Simulation summary

At the ωB97M-V//r2SCAN+rVV10 level, the reaction O-H* + Mo(C6H6)2 → O-Mo(C6H6)(C6H6·H)* at a full inhibitor layer of (dimethylamino)trimethylsilane (bound by SiMe3(NMe2) + H* → SiC3H9* + C2H7N; 2.8 per nm²), less one molecule per cell, on amorphous SiO2 surface with an OH density of 4.1 nm⁻² (A = 1.45 nm² per cell) (remark: not checked against measurements; one patch of a glass that a learned potential made; the slab has a lower form) shows a barrier height measured from the adsorbed state of 2.60 eV.